{"compound": "MoFeCuMg", "space_group": "P4mm", "method": "RPBE", "net spin moment [Bohr magnetons per atom]": 0.60}
{"compound": "ordered HfS1.25Se0.75", "space_group": "Cm", "system": "freestanding sheet, 1-layer", "method": "rev-vdW-DF2", "ionisation energy [eV]": 6.05}
{"compound": "wurtzite InAs", "space_group": "P63mc", "system": "(10-10) surface, 11.1 Å film", "experiment": "InAs (F-43m): surface energy = 0.43 J/m² (single crystal, (110) face, indentation)", "method": "DFT-PBEsol", "surface energy γ [J/m²]": 0.48}
{"compound": "ordered Sc0.5Al0.5N", "space_group": "P4/mmm", "system": "(110) face, slab thickness = 17.2 Å", "method": "SevenNet-l3i5 (machine-learned potential)", "surface energy γ [J/m²]": 0.83}
{"compound": "ThCu2", "space_group": "P6/mmm", "method": "SCAN", "density of states N(E) averaged over approximately EF ± 0.4 eV [states/eV per atom]": 0.645}
{"compound": "NbZr3O8", "space_group": "Pmm2", "system": "neutral oxygen vacancy (site 3 of 6), supercell of 24 atoms", "method": "rVV10", "remark": "doubtful", "density of states N(E) averaged over approximately EF ± 0.4 eV [states/eV per atom]": 0.309}
{"compound": "CaCu5-type LaNi5", "space_group": "P6/mmm", "system": "Ba substituting for La, 16.7% Ba", "method": "BLYP", "density of states N(E) averaged over approximately EF ± 0.4 eV [states/eV per atom]": 1.115, "spin polarization near the Fermi level [%]": -37.50, "total spin magnetic moment of the cell [μB]": 9.162, "largest local spin magnetic moment μ_spin [μB]": 0.358}
{"compound": "FeSi-type RuSi", "system": "(001) face, slab thickness = 7.0 Å", "method": "DFT (LDA)", "average nearest-neighbor distance [Å]": 2.394, "height difference between the highest and lowest nuclei in the film [Å]": 5.381, "minimum nearest-neighbour distance [Å]": 2.379}
{"compound": "Sc8Cu3AgAl4", "space_group": "Pm-3m", "method": "LDA (VWN)", "remark": "doubtful: it includes the strain energy of another functional's geometry", "alloy formation enthalpy from the Fm-3m parent compounds Sc2CuAl and Sc2AgAl [meV per atom]": -0.547}
{"compound": "Zr2GaBi", "space_group": "Amm2", "method": "DFT-PBEsol", "length of lattice vector a [Å]": 4.074, "b-axis length [Å]": 3.918, "unit-cell parameter c [Å]": 10.75, "D_calc [g/cm³]": 8.922, "average nearest-neighbor distance [Å]": 2.748, "minimum nearest-neighbour distance [Å]": 2.639}
{"compound": "2H-AgCoO2", "space_group": "P6_3/mmc", "system": "(11-20) face, slab thickness = 4.3 Å", "method": "HSEsol", "theoretical Eg [eV]": 1.40}
{"compound": "TiVSi4", "space_group": "F222", "system": "(110) face, slab thickness = 4.0 Å", "method": "DFT-PBEsol", "surface energy γ [J/m²]": 2.11}
{"compound": "GaSe", "system": "neutral gallium antisite on the selenium site in a sheet, supercell of 36 atoms", "method": "DFT-PBEsol", "remark": "doubtful", "work function Φ [eV]": 4.82}
{"compound": "InGa3As2Sb2", "space_group": "P3m1", "system": "(11-20) surface, 6.4 Å film", "method": "DFT-r2SCAN", "EA [eV]": 4.52}
{"compound": "Mg3Cd3S4Se2", "space_group": "Cm", "system": "neutral sulfur vacancy (site 4 of 4), relative to the pure elements, supercell of 36 atoms", "method": "MACE-MPA-0 (machine-learned potential)", "formation energy E_f [eV]": 2.38}
{"compound": "vacancy-ordered double perovskite Cs2SnBr6", "space_group": "Fm-3m", "system": "(111) face, slab thickness = 12.5 Å", "method": "DFT-PBEsol", "surface energy γ [J/m²]": 0.07}
{"compound": "GaAl4P2Sb3", "space_group": "R3m", "system": "(11-20) face, slab thickness = 6.2 Å", "method": "DFT-PBEsol", "average nearest-neighbor distance [Å]": 2.500, "height difference between the highest and lowest nuclei in the film [Å]": 4.991, "minimum nearest-neighbour distance [Å]": 2.321}
{"compound": "HfZrSe3Te", "space_group": "P2_1/m", "system": "freestanding sheet, 1-layer", "method": "optB88-vdW", "remark": "doubtful: it includes the strain energy of another functional's geometry", "E_f [eV/atom]": -1.21}
{"compound": "ordered GaAs0.5P0.5", "space_group": "Cm", "system": "(010) face, slab thickness = 17.6 Å", "method": "PET-OMAD-S (machine-learned potential)", "surface energy γ [J/m²]": 0.69}
{"compound": "Ga2AlAs3", "space_group": "P3m1", "system": "iron dopant on a gallium site (site 1 of 2), 1/8 substitution", "method": "DFT-PBE", "remark": "doubtful: the moment doesn't fit the electron count, so bands are partly filled on this k-mesh", "total spin magnetic moment of the cell [μB]": 3.286, "largest local spin magnetic moment μ_spin [μB]": 2.801}
{"compound": "TcNi", "space_group": "P4/mmm", "method": "DFT-PBE", "density of states N(E) averaged over approximately EF ± 0.4 eV [states/eV per atom]": 1.167, "isotropically averaged Drude plasma energy [eV]": 7.361, "ab-plane unscreened plasma frequency [eV]": 7.677, "Drude ħω_p (c-axis component) [eV]": 6.684, "directionally averaged resistivity–mean free path product [10⁻¹⁶ Ω m²]": 4.524, "basal-plane resistivity scaling figure of merit (ρ0λ) [10⁻¹⁶ Ω m²]": 4.411}
{"compound": "TaWTe4", "space_group": "P-6m2", "system": "niobium dopant on a tungsten site, 1/4 substitution", "method": "rev-vdW-DF2", "length of lattice vector a [Å]": 3.646, "unit-cell parameter c [Å]": 13.61, "average distance from the dopant site to its 6 nearest neighbors [Å]": 2.792, "per-atom volume change ΔV/V0 [%]": -1.365}
{"compound": "KSnAs", "space_group": "P6_3mc", "system": "neutral interstitial lithium, relative to the pure elements, supercell of 24 atoms", "method": "DFT-PBEsol", "formation energy E_f [eV]": 0.38}
{"compound": "InAuPdSn", "space_group": "P3m1", "method": "PET-MAD-S 1.6 (machine-learned potential)", "bulk modulus B [GPa]": 89}